* zinc-blende boron arsenide, Cuᵢ migration, singly positive: RPA+ on HSE06's orbitals (remark: this method missed its lab check) ΔEm for three-dimensional migration 1.12 eV
* hafnium silicate (#141), B–Ti defect pair (B_Si–Ti_Hf): HSE06 (remark: the host may rearrange around B_Si–Ti_Hf(+1)) total magnetic moment in charge state +1 2 μB
* HfIr₃ (#221), (110) facet, terminated by half a plane of Ir, with HfIr beneath: r2SCAN Δz of surface Ir (positive away from the slab center) -0.18 Å
* Sb₀.₂₅Bi₀.₇₅ (#166), randomly mixed alloy: r2SCAN+rVV10 E_form 0.0 eV per atom
* SrRh₂F₁₁ (#140), (112) facet, F-terminated, with 2 F, 2 F and Rh beneath: r2SCAN sphere-integrated magnetic moment of the topmost rhodium atoms 0.89 μB
* SrMgB2O5 (P21/c), (100) surface, ending in O over O and SrB: r2SCAN occupied surface-state energy relative to the VBM 0.35 eV, E_CBM − ESS (lowest unoccupied surface state) 0.20 eV, mean tensile surface stress (τ11 + τ22)/2 -0.7 N/m
* zinc-blende InP (F-43m), O on P's site next to Sn on In's site: HSE06 (2+/0) thermodynamic transition level above the valence band edge 0.49 eV, (2+/0) thermodynamic transition level below the conduction band edge 0.86 eV
* C₈H₁₂MnN₁₀O₂ (#9), (010) facet, H-terminated, with H, 2 H, C₂N (out of C₂ON₃), N, H, C, CN, H, ON₂ (out of C₂ON₃) and H beneath: r2SCAN+rVV10 Δz of surface H (positive away from the slab center) -0.09 Å